NiBiO4 [I41md] by Boltzmann equation in r2SCAN+U → fraction of the lattice thermal conductivity from wave-like tunneling at 300 K in r2SCAN with a Hubbard U correction 4 %, mean fractional phonon linewidth ⟨Γ/ω⟩ at T = 300 K from r²SCAN+U 1.6 %
MoSrO4 [P21/c] by Boltzmann equation in r2SCAN+U → fraction of the lattice thermal conductivity from wave-like tunneling at 300 K in r2SCAN with a Hubbard U correction 55 %, r2SCAN+U Boltzmann-transport phonon thermal conductivity anisotropy factor (highest/lowest direction) at T = 300 K 1.46, r2SCAN+U BTE phonon thermal conductivity κ_ph in the direction of poorest heat conduction at 300 K 0.71 W/m-K, mean fractional phonon linewidth ⟨Γ/ω⟩ at T = 300 K from r²SCAN+U 6.3 %, orientation-averaged phonon thermal conductivity at T = 300 K from r²SCAN+U Boltzmann transport calculations 0.87 W/m-K [experimental value: MoSrO4 (scheelite, I41/a): thermal conductivity = 0.04 W/(cm K) (single crystal, along a)]
TiNi3Li2O8 [P212121] by Boltzmann equation in r2SCAN+U → fraction of the lattice thermal conductivity from wave-like tunneling at 300 K in r2SCAN with a Hubbard U correction 7 %, mean fractional phonon linewidth ⟨Γ/ω⟩ at T = 300 K from r²SCAN+U 1.5 %